DFT results

Crystal; Space group; System; Functional; Remark; Result
gas-phase dissociation Mo(NtBu)2(OH) → Mo(NtBu)(OH) + NtBu; -; -; PBE0-D3(BJ)//ωB97X-D3(BJ); not checked against measurements; bond dissociation energy at 0 K 4.30 eV
NiHCl adsorbed on Al/Ni-terminated NiAl(110); -; -; rev-vdW-DF2; -; "shortest bond from adsorbate Ni to surface Al 2.31 Å; shortest bond from adsorbate Ni to surface Ni 2.48 Å; shortest bond from adsorbate Cl to surface Ni 2.42 Å; shortest bond from adsorbate H to surface Ni 1.63 Å; Ni-Cl bond length within the adsorbate 2.14 Å; Ni-H bond length within the adsorbate 1.58 Å"
(-111)-oriented monoclinic HfO2 after surface hydroxylation (2.3 × 10¹⁴ terminal and 2.3 × 10¹⁴ bridging OH groups/cm²); -; "N atom (in C10H31N5Ta; bonded to 2 C and Ta; one of 4 alike) of reacted Ta(NMe2)5 (turned into C10H31N5Ta (with H from the slab, on Hf and O)), coverage 0.76 × 10¹⁴ cm⁻²"; HSE06 ΔSCF on r2SCAN+rVV10 geometries; "its lab check passed, but had no case like this; other products may be lower"; core-level N 1s binding energy (from the vacuum level of the adsorbate-free surface, calibrated to one measured line) 402.34 eV
Ir; Fm-3m; interstitial He, most stable site, He taken from He gas; r2SCAN+rVV10 on rescaled r2SCAN geometries; not checked against measurements; "solution energy (without zero-point energy) 6.69 eV; solution energy (with zero-point energy from r2SCAN) 6.80 eV"
Mg/Mo co-doped rocksalt AlN with 12.5% Mg and 4.17% Mo on the cation sites; -; relaxed lattice parameters and positions (zero stress), one Al40Mg6Mo2N48 SQS, no configurational averaging; r2SCAN+rVV10; -; "effective coordination number of N 5.8; mean bond length of N 2.036 Å"
CCHCHCHCH(C)O(a) → CHCHCHC(a) + CCHO(a) on the ruthenium (10-11) surface; -; -; optB88-vdW//rev-vdW-DF2; not checked against measurements; reaction energy (each species adsorbed separately) -0.88 eV
NiSi(010) without adsorbates, in the Pnma convention that takes b as the shortest axis; -; "reaction Ru(tmm)(CO)3 → Ru(tmm)(CO)2* + CO* (Ru(tmm)(CO)3 = tricarbonyl(trimethylenemethane)ruthenium) at a full inhibitor layer of aniline (bound by aniline → C6H6N* + H*; 2.7 per nm²), lateral cell area 1.13 nm², under 10 Pa of gas"; transition-state theory on r2SCAN+rVV10; "not checked against measurements; from a constrained structure, not a true saddle; the product can fall back, so it assumes a further step that takes 1 s; the slab has a lower form; with estimated vibrations"; "log10 of the net rate per site in s⁻¹, ignoring competing reactions (150 °C) -17.3; log10 of the net rate per site in s⁻¹, ignoring competing reactions (250 °C) -17.0; log10 of the net rate per site in s⁻¹, ignoring competing reactions (350 °C) -16.8"
clean silicon (001) 2×1 surface with SB steps of the rebonded type; -; reaction SiH4(g) → SiH3* + H* (dissociative adsorption) at the two atoms of the upper terrace's last dimer (bare Si and bare Si), surface supercell of 4.73 nm²; rev-vdW-DF2//r2SCAN+rVV10; "not checked against measurements; the steps were kept buckled, though a level form with spins is lower in some methods"; "adsorption energy before reaction (negative if bound) -0.41 eV; reaction energy (from the separated reactants to the product) -1.93 eV"